Computed values

1. chalcopyrite ZnSiAs2 (I-42d), elements: As and Zn: r2SCAN lowest As–Zn antisite pair formation energy 3.33 eV